{"formula": "LaBi3Mn8O20", "sg": "Pm", "xc": "DFT-HSE06", "theoretical least direct gap [eV]": 2.58, "theoretical band gap with spin-orbit coupling [eV]": 2.49}
{"formula": "Ba2AgCuS2F2", "sg": "P-4m2", "xc": "DFT-r2SCAN", "mean Bader charge (Ag) [e]": 0.28, "mean Bader charge (Ba) [e]": 1.59, "mean Bader charge (Cu) [e]": 0.43, "mean Bader charge (S) [e]": -1.10, "mean Bader charge (F) [e]": -0.85}
{"formula": "Rb3Ac3PuO8", "sg": "R-3m", "xc": "r2SCAN shifted to the HSE06 gap", "refractive index at 589 nm (across c)": 1.84, "refractive index at 589 nm (along c)": 1.73}
{"formula": "SrCa2ScSe4", "sg": "P2/m", "xc": "r2SCAN+rVV10", "interband ε2 (3 eV)": 0.18, "interband ε2 (5 eV)": 6.3}
{"formula": "C16H8Cl2N2O2S2", "sg": "P-1", "xc": "r2SCAN+rVV10", "quadrupole coupling size (N) [MHz]": 2.98, "highest NQR line (N) [MHz]": 2.62, "field gradient Vzz (S) [×10²¹ V/m²]": -19.7, "field gradient's asymmetry (S)": 0.99, "quadrupole coupling size (S) [MHz]": 33.0, "highest NQR line (S) [MHz]": 19.0}
{"formula": "YNi2GaSi", "sg": "P4/nmm", "xc": "DFT-r2SCAN", "energy of formation [eV/atom]": -0.8}
{"formula": "BaInF6", "sg": "P2/c", "xc": "DFT-r2SCAN", "field gradient Vzz (Ba) [×10²¹ V/m²]": 7.42, "field gradient's asymmetry (Ba)": 0.44, "quadrupole coupling size (Ba) [MHz]": 42.3, "highest NQR line (Ba) [MHz]": 21.8, "field gradient Vzz (In) [×10²¹ V/m²]": -10.7, "field gradient's asymmetry (In)": 0.11}
{"formula": "Cu4In3Sn", "sg": "Pmm2", "case": "119Sn Mössbauer spectroscopy", "xc": "DFT-r2SCAN", "isomer shift against CaSnO3 or SnO2 (Sn) [mm/s]": 2.22, "quadrupole splitting (Sn) [mm/s]": -0.53, "field gradient Vzz (Sn) [×10²¹ V/m²]": 5.87, "field gradient's asymmetry (Sn)": 0.74}
{"formula": "manganese gallate", "sg": "Imma", "xc": "r2SCAN+U shifted to the HSE06 gap", "refractive index at long wavelengths": 1.96, "electronic permittivity": 3.86, "refractive index at 589 nm": 2.02, "birefringence at long wavelengths": 0.020, "birefringence at 589 nm": 0.027, "onset of direct absorption at 1 per μm [eV]": 2.60}
{"formula": "Sr4Rh3C5", "sg": "C2/m", "xc": "DFT-r2SCAN", "reflectance (450 nm) [%]": 37, "reflectance (550 nm) [%]": 37, "reflectance (633 nm) [%]": 36, "reflectance (650 nm) [%]": 35}
{"formula": "LiMnNpO6", "sg": "P42nm", "xc": "DFT-r2SCAN", "sizes of spin moments (with spin-orbit coupling, Mn) [μB]": 2.43}
{"formula": "Ba12MgIn7", "sg": "R-3", "xc": "DFT-r2SCAN", "energy of formation [eV/atom]": -0.4}
{"formula": "Ba3SiO5", "sg": "I4/mcm", "xc": "GW (G0W0@r2SCAN)", "theoretical band gap [eV]": 5.7}
{"formula": "Ag2ZnGa", "sg": "Fm-3m", "xc": "DFT-r2SCAN", "interband ε2 (0.5 eV)": 20, "interband ε2 (0.75 eV)": 12, "interband ε2 (1 eV)": 21, "interband ε2 (1.25 eV)": 34, "interband ε2 (1.5 eV)": 38, "interband ε2 (2 eV)": 25}
{"formula": "CuC6O4N8H4", "sg": "P-1", "xc": "r2SCAN+rVV10", "elastic constant (C24) [GPa]": 2.0, "elastic constant (C25) [GPa]": -4.7, "elastic constant (C26) [GPa]": -16.6, "elastic constant (C34) [GPa]": -0.5, "elastic constant (C35) [GPa]": -0.5, "elastic constant (C36) [GPa]": 1.3}
{"formula": "Sr2RhAu", "sg": "P21/m", "xc": "DFT-r2SCAN", "energy of formation [eV/atom]": -0.5}